Computed values

We ran r2SCAN on A15 SnV₃ and found that its cohesive energy is 4.47 eV per atom.
When SnZrS₃ (Pnma) is calculated with r2SCAN+rVV10, the cohesive energy is 5.04 eV per atom.
When MgBa₃Sb₂O₉ (P6₃/mmc) is calculated with r2SCAN, the cohesive energy is 5.10 eV per atom.
When cubic Laves phase Al₂Lu is calculated with r2SCAN, the cohesive energy is 4.37 eV per atom.